{"compound": "α-cristobalite SiO2(101) slab bearing 4.9 single silanols (≡Si-OH) per square nanometer of surface", "system": "band of the Si-O stretch of OH bonded to Si (3 modes per cell) at the reacting site after the step O-HfCl3* + MeNH2 → O-HfCl2(NHMe)* + HCl (earlier: HfCl4 binds at O-H and loses Cl as HCl), lateral cell size 1.6 nm²", "method": "rev-vdW-DF2", "remark": "not checked against measurements; the product may have lower forms", "IR intensity per cell with the field normal to the surface [km/mol]": 73}
{"compound": "monoclinic hafnia", "system": "complex formed by a S dopant on an O site and a Ta dopant on a Hf site, charge 0, spin 1/2, on the O site with 3 Hf at a mean 2.08 Å, about C1 symmetry, nucleus: Ta with 6 O at 2.08 to 2.21 Å and 1 S at 2.32 Å, part of the defect and with the most spin", "method": "PBEsol on HSE06 geometries", "remark": "transition-metal guests' couplings missed their lab check; the orbital term is left out, and may be large; the isotropic part lacks core polarization", "¹⁸¹Ta anisotropic hyperfine parameter b (A∥ = a + 2b) [MHz]": -48.1}